DFT results

Within AM05, ordered Sn0.25Ge0.375Si0.375 (No. 38) is found to have a calculated energy gap of 0.0 eV. Within r2SCAN, O3SZn4 (No. 121) (under uniaxial strain of +1.6% in the [110] direction) is found to have a calculated energy gap of 1.3 eV.